Simulation summary

tetragonal YMn₂Si₂(101) surface (space group I4/mmm), terminated by half a layer of Y over Mn by r2SCAN => E_vac − E_F 3.3 eV
anti-CdI2-type Ag₂F(0001) surface, terminated by half a layer of F over Ag by r2SCAN => E_vac − E_F 6.6 eV